Crystal; Symmetry; Case; Theory; Remark; Result
TaZr3C4; Pm-3m; -; GGA-PBEsol; -; atomic volume 12.2 Å³ per atom
CoAl4; I4/mmm; -; MS-B86bl; -; atomic volume 14.5 Å³ per atom
Sc2CdSi2; P4/mbm; -; PET-OMAD-S (machine-learned potential); -; "elastic tensor component C44 80.40 GPa; νH 0.256; aggregate compressional wave velocity VP 5.866 km/s; polycrystalline transverse sound velocity 3.361 km/s; Debye characteristic temperature from elastic data 424.4 K"
Mn3Pb; Fm-3m; -; r²SCAN+rVV10; not the ground state; "density of states N(E) averaged over approximately EF ± 0.2 eV 0.881 states/eV per atom; mean Fermi velocity ⟨vF⟩ 3.210 10⁵ m/s; spin polarisation near the Fermi level -69.01 %; largest single-site spin moment (m_max) 4.080 Bohr magnetons"
SrCu2SiSe2Te2; C2; cell parameters taken from BaCu2SiSe2Te2; DSH; -; calculated energy band gap 2.34 eV
Ag3SeO4F; P-43m; -; r²SCAN; -; frequency of the lowest Γ-point optical mode (negative values denote imaginary frequencies) 30.83 1/cm
Nb3Mo5; Fmmm; -; HSE; -; atomic volume 16.1 Å³ per atom
ordered Ga0.5Al0.5N; P4/mmm; under biaxial strain of +2% in the (100) plane, other dimensions fixed; r²SCAN; -; "avg. NN distance rNN 2.088 Å; minimum first-shell coordination distance d_min of N 2.088 Å; longest center-to-vertex distance in the N coordination polyhedron 2.111 Å"